Calculated properties

| Formula | Symmetry | observed | Functional | Remark | Formation energy per atom [eV per atom] |
|---|---|---|---|---|---|
| HfTaC2 | R-3m | - | optB88-vdW | - | -0.9 |
| gahnite (ZnAl2O4) | - | formation enthalpy = -493.6 kcal/mol (gahnite, 298 K) | r2SCAN | - | -3.0 |
| tetragonal SrSnZr2O6 | P4/mmm, tetragonal | - | PBE | doubtful: it includes the strain energy of another functional's geometry | -2.8 |
| rhombohedral Hf2W3N5 | R-3m, rhombohedral | - | PBE | doubtful: it includes the strain energy of another functional's geometry | -0.7 |
| tetragonal Ba2SrCrO5 | I4/mcm, tetragonal | - | PBE+U | - | -2.8 |
| Sn4Ge3Si3 | Imm2 | - | PBE | - | 0.1 |
| monoclinic Ta2Nb3C5 | C2/m, monoclinic | - | SevenNet-l3i5 (machine-learned potential) | - | -0.6 |
| La2TiMnO6 | Fm-3m | - | MS2 | doubtful: it includes the strain energy of another functional's geometry | -3.1 |
| Ba2CuCo2O5 | Immm | - | PBE+U | - | -1.9 |
| monoclinic Pb2ZrSnO6 | Cm, monoclinic | - | vdW-DF2 | - | -2.2 |
| tetragonal CoPtPdNi | P4mm, tetragonal | - | SCAN | doubtful: it includes the strain energy of another functional's geometry | -0.1 |
| rhombohedral Al2PAs | R3m, rhombohedral | - | PBEsol | - | -0.5 |
| rhombohedral Ag2I3 | R-3c, rhombohedral | - | LAK | doubtful: it includes the strain energy of another functional's geometry | -0.3 |
| tetragonal K2LaNdO4 | I-4m2, tetragonal | - | MACE-MPA-0 (machine-learned potential) | - | -2.7 |
| tetragonal KLaNb2O6 | P4/mmm, tetragonal | - | PBE | - | -2.7 |
| Ca3Y3Sn2 | Pmmm | - | PBE | - | -0.4 |
| orthorhombic SnGe2O6 | C222, orthorhombic | - | RPBE+D3 | doubtful: it includes the strain energy of another functional's geometry | -1.3 |
| tetragonal LuNi2B2Ge | I4/mmm, tetragonal | - | PBE | doubtful: it includes the strain energy of another functional's geometry | -0.1 |
| rhombohedral In4GaP3Sb2 | R3m, rhombohedral | - | PBE | doubtful: it includes the strain energy of another functional's geometry | -0.1 |
| orthorhombic MgCdSn2Se4 | Cmmm, orthorhombic | - | MACE-MPA-0 (machine-learned potential) | - | -0.6 |
| cubic ScNaSn | F-43m, cubic | - | PET-MAD-S 1.6 (machine-learned potential) | - | 0.1 |
| V2TiC3 | P-3m1 | - | PBE | - | -0.6 |
| trigonal SnSi2CGe2 | P3m1, trigonal | - | PBEsol | - | 0.3 |
| hexagonal Ti2Al3C4 | P63/mmc, hexagonal | - | r2SCAN+SOC | doubtful: it includes the strain energy of another functional's geometry | -0.6 |
| monoclinic CoPdNi2Ge4 | Pm, monoclinic | - | PBE | doubtful: it includes the strain energy of another functional's geometry | -0.3 |
| orthorhombic InGaPSb | Pmm2, orthorhombic | - | WC | doubtful: it includes the strain energy of another functional's geometry | -0.1 |
| tetragonal SrHfO3 | P4mm, tetragonal | SrHfO3 (Pnma): formation enthalpy = -426.26 kcal/mol (298 K) | SevenNet-l3i5+D3(BJ) (machine-learned potential) | doubtful | -3.5 |
| trigonal In4TeSe2S | P3m1, trigonal | - | PBEsol+D3(BJ) | - | -0.4 |
| tetragonal NiIn2 | I4/mmm, tetragonal | - | SevenNet-0 (machine-learned potential) | - | -0.1 |
| trigonal Re2S3Te | P3m1, trigonal | - | PBE+D3(BJ) | - | -0.2 |
| rhombohedral Mg3InGaO6 | R3m, rhombohedral | - | PBE | - | -2.2 |
| tetragonal rutile SnO2 | - | formation enthalpy = -577.63 kJ/mol, or -1.9956 eV/atom (tetragonal, 298 K) | r2SCAN | doubtful: it includes the strain energy of another functional's geometry | -1.9 |